hexagonal Tc2OsN (P-6m2, no. 187) was studied in DFT-r2SCAN, where its density equals 14.04 g/cm³, its cohesive energy per atom equals 6.53 eV atom⁻¹ and its density of states at the Fermi level equals 0.469 per eV per atom.